Computed values

DFT-PBEsol gives the band of the Si-O stretch of OH bonded to Si (one mode per cell) at the reacting site after the step Hf-O-H* + Ti(OMe)4 → Hf-O-Ti(OMe)3* + MeOH (earlier: HfCl4 binds at O-H and loses Cl as HCl, then H2O replaces the grafted group's Cl with OH, releasing HCl (three times)) on Q³ α-cristobalite SiO2(101) surface (4.9 SiOH nm⁻²) (slab model with a cell area of 1.6 nm²) (remark: not checked against measurements; the product may have lower forms; rough, from few k-points) a total in-plane IR intensity per cell (both components added) of 84 km/mol. ωB97M-V/SMD//B3LYP-D4 predicts that the aqueous cleavage of the Al-Sb bond of AlCl2(H2O)-SbH2 (a cluster model of AlSb) by HCl (3 further explicit waters, etchant at 1 mol/L, its parts already together, direct path with no adduct) (remark: this method missed its lab check; the metal has fewer neighbors than in many solids, so may react far more easily than its film; the metal may hold too few waters; ωB97M-V's barriers on metals are below measured ones) has a gas-phase electronic component of the free-energy barrier at 25 °C of 66.3 kJ mol⁻¹, a contribution of implicit solvation to the free energy of activation at 25 °C of -9.3 kJ mol⁻¹, a zero-point energy contribution to the Gibbs free energy of activation at 25 °C of 0.6 kJ mol⁻¹, a thermal correction to ΔH‡ at 25 °C (ZPE not included) of -3.0 kJ mol⁻¹ and an entropic contribution (−TΔS‡) to the Gibbs free energy of activation at 25 °C of 8.3 kJ mol⁻¹.